DFT results

scheelite LuNbO4 in I41/a was studied in r2SCANh, where its computed E_gap equals 5.2 eV. Within WC, Ta2WTi2C5 in P3m1 is found to have a computed E_gap of 0.0 eV. MgCdZn2O4 in I-42m was studied in HSE, where its computed E_gap equals 2.5 eV. Sn3GeS2Se6 in P3m1 (under biaxial strain of +1.6% in the (0001) plane, other dimensions fixed) was studied in rVV10, where its computed E_gap equals 0.0 eV. Within AM05, β-HfMo2O8 ([100] axis strained uniaxially by +1.5%) is found to have a computed E_gap of 3.0 eV. VNb2W3 in P4/mmm was studied in HSE, where its computed E_gap equals 0.0 eV. As measured, TiRu (B2, Pm-3m) has a band gap of 0 eV (a metal, no gap). TiRu in Cmmm was studied in HSE, where its computed E_gap equals 0.0 eV. Within r2SCAN+D3(BJ), RbScGeBr3Cl3 in P1 is found to have a computed E_gap of 3.2 eV.